{"compound": "CrPt2In", "space_group": "P4/mmm, No. 123", "system": "under biaxial strain of +2.4% in the (001) plane, other dimensions fixed", "method": "DFT (LDA)", "net magnetization [μB per atom]": 0.00}
{"compound": "Hf4ZrTiS2Se10", "space_group": "P1", "system": "+3% biaxial strain in the (001) plane, other dimensions held", "method": "HSE06+D3(BJ)", "calculated VBM–CBM gap [eV]": 1.14}
{"compound": "NbW3S5Te3", "space_group": "P3m1, No. 156", "system": "+3% isotropic strain within the (0001) plane", "method": "r2SCAN+D3(BJ)", "average volume per atom [Å³/atom]": 21.8}
{"compound": "Al3NAs2", "space_group": "P-3m1", "method": "DFT-PBEsol", "remark": "doubtful: the cell is unstable against strain in DFT", "elastic constant C11 [GPa]": 96.65, "elastic constant C12 [GPa]": 157.7, "elastic constant C13 [GPa]": 80.81, "elastic constant C33 [GPa]": 210.0, "elastic constant C44 [GPa]": 48.29}
{"compound": "SrO", "space_group": "P63/mmc", "system": "-1% biaxial strain in the (11-20) plane", "measured": "unstrained SrO (phase not stated): band gap 5.7 eV (indirect, approximate)", "method": "DD-r2SCANH", "calculated VBM–CBM gap [eV]": 5.50}
{"compound": "TaNbSSe3", "space_group": "P-3m1, No. 164", "system": "P = 8 GPa", "method": "r2SCAN+D3(BJ)", "a [Å]": 3.343, "cell parameter along the c axis [Å]": 23.71, "density [g/cc]": 7.858, "avg. NN distance r_NN [Å]": 2.517, "average Nb-site bond length (6 nearest neighbors) [Å]": 2.505}
{"compound": "Y6Ir3CoNi2Zn3", "space_group": "Imm2, No. 44", "system": "uniaxial strain ∥ [001]: -0.75%", "method": "DFT-r2SCAN", "density of states N(E) averaged over approximately E_F ± 0.4 eV [states/eV per atom]": 0.617}
{"compound": "InAuSn", "space_group": "I4/mmm, No. 139", "method": "DFT-PBEsol", "density of states N(E) averaged over approximately E_F ± 0.2 eV [states/eV per atom]": 0.438}
{"compound": "NbSnTe4", "system": "sheet", "method": "DFT (LDA)", "remark": "doubtful: it includes the strain energy of another functional's geometry", "heat of formation [eV atom⁻¹]": -0.07}
{"compound": "Sb2S7", "space_group": "P-1, No. 2", "system": "-2% isotropic strain within the (001) plane", "method": "HSE06+D3(BJ)", "calculated direct band gap [eV]": 1.911}
{"compound": "Sn2ZnO3", "space_group": "P2_1/m, No. 11", "method": "DFT (LDA)", "calculated direct band gap [eV]": 0.780}
{"compound": "Pb2SnTi3O9", "space_group": "Cmmm, No. 65", "method": "LAK", "remark": "doubtful: it includes the strain energy of another functional's geometry", "heat of formation [eV atom⁻¹]": -2.57}